crystal & symmetry & system & theory & magnetic moment [μB per atom] \\
\hline
MnCoFe2 & C2/m & +1.12% shear strain between [100] and [010] & LDA & 0.0 \\